First-principles data

an extra Mo atom in amorphous Sc2O3, mean over cells' lowest sites | r2SCAN (remark: not checked against measurements; a learned potential made the glass) | transition level above valence band (+6/+5) 1.15 eV | transition level above valence band (+5/+4) 1.75 eV | transition level above valence band (+4/+3) 2.53 eV | transition level above valence band (+3/0) 3.63 eV
wurtzite gallium nitride, Ge at the Ga position neighboring interstitial N, charge-state-specific ground-state geometry | DD-r2SCAN (remark: not checked against measurements) | transition level above valence band (+1/0) 2.06 eV | pressure coefficient of the transition level's height above the valence band (+1/0) -2 meV/GPa | pressure coefficient of the transition level's depth below the conduction band (+1/0) 40 meV/GPa
low quartz (silica), S at the O position neighboring a H interstitial, net spin moment: 1 μB for charge 0, 0 μB for charge -1, metastable defect configuration for charge 0 | r2SCAN (remark: one charge is never the lowest (negative U); this method missed its lab check) | transition level above valence band (0/-1) 3.21 eV | transition level below conduction band (0/-1) 3.40 eV
Al$_{3}$InP$_{4}$ in No. 215, Cl at the P position, ordered phase of the alloy | HSE06 (remark: the host's gap may be too narrow) | transition level above valence band (+2/0) 1.67 eV | transition level below conduction band (+2/0) 0.74 eV
O_i in low-density a-InGaZnO$_{4}$ (ρ = 5.53 g/cm³), site whose relaxed q = 0 state is a peroxy group, bonds in Å: first O to Ga 1.87 and Zn 1.95, second O to Zn 1.96 and 2.19 | HSE06 (remark: a learned potential made the glass; not checked against measurements, and a related check on crystals missed; one site in one model; includes a lasting rearrangement of the glass) | transition level above valence band (0/-2) 1.04 eV
MgZnO2 in Pmc21, Sn on Zn's site, an ordered alloy | G0W0 from r2SCAN + r2SCAN relaxation energies (remark: the host's gap may be too narrow; not converged with the cell's size; not checked against measurements) | transition level above valence band (+1/0) 3.78 eV
4H-SiC in P63mc, Mg on Si's site next to interstitial O, in its lowest form at each charge | HSE06 (remark: not checked against measurements) | transition level above valence band (-1/-2) 2.39 eV | pressure coefficient of the transition level's height above the valence band (-1/-2) 4 meV/GPa | pressure coefficient of the transition level's depth below the conduction band (-1/-2) -2 meV/GPa
ZrO$_{2}$ (zirconia) in No. 29, Li at the Zr position | G0W0 from r2SCAN + r2SCAN relaxation energies (remark: a charge may not be stable; the host's gap may be too narrow; the carriers probably lie mostly on the host's atoms; not converged with the cell's size; not checked against measurements) | transition level above valence band (+1/0) 1.42 eV
baddeleyite-type hafnium oxide, Nb at the Hf position neighboring interstitial O, charge-state-specific ground-state geometry | r2SCAN (remark: not checked against measurements) | transition level above valence band (-1/-2) 3.61 eV | pressure coefficient of the transition level's height above the valence band (-1/-2) 25 meV/GPa | pressure coefficient of the transition level's depth below the conduction band (-1/-2) -19 meV/GPa
Al$_{3}$YN$_{4}$ in No. 8, Li interstitial, ordered phase of the alloy | r2SCAN with HSE06 band edges + a hydrogenic model with r2SCAN's band mass (remark: a lower state may be missing; the host's gap may be too narrow) | transition level above valence band (+1/0) 3.67 eV | transition level below conduction band (+1/0) 0.04 eV
zinc-blende gallium phosphide in No. 216, As at the Ga position, charge-state-specific ground-state geometry | r2SCAN (remark: the same atoms are lower as another defect; not checked against measurements) | transition level above valence band (+2/+1) 0.42 eV | pressure coefficient of the transition level's height above the valence band (+2/+1) 11 meV/GPa | pressure coefficient of the transition level's depth below the conduction band (+2/+1) -30 meV/GPa
MgO in Fm-3m, vacancy of O, net spin 1 μB at charge +1 and 0 μB at charge 0 | DD-r2SCAN | transition level above valence band (+1/0) 5.02 eV | transition level below conduction band (+1/0) 3.61 eV
Al$_{3}$GaP$_{4}$ in No. 215, Si interstitial, ordered phase of the alloy | r2SCAN with HSE06 band edges (remark: a lower state may be missing; a charge may not be stable) | transition level above valence band (0/-1) 2.24 eV | transition level below conduction band (0/-1) 0.07 eV
sphalerite-type cadmium telluride, Ti at the Cd position, spin magnetic moments of 1 and 2 μB in charge states +1 and 0, respectively | HISS (remark: this method missed its lab check) | transition level above valence band (+1/0) 0.58 eV | transition level below conduction band (+1/0) 1.27 eV
rhombohedral perovskite lanthanum aluminate, Si at the O position | G0W0 from r2SCAN + r2SCAN relaxation energies (remark: r2SCAN misplaces the host's 4f levels; the host's gap may be too narrow; not converged with the cell's size; not checked against measurements) | transition level above valence band (+2/0) 3.86 eV
rutile magnesium fluoride, Ni interstitial | G0W0 from r2SCAN + r2SCAN relaxation energies (remark: a lower state may be missing; less sure for a partly filled d or f shell; a charge may not be stable; the host's gap may be too narrow; not converged with the cell's size; not checked against measurements) | transition level above valence band (-1/-2) 12.08 eV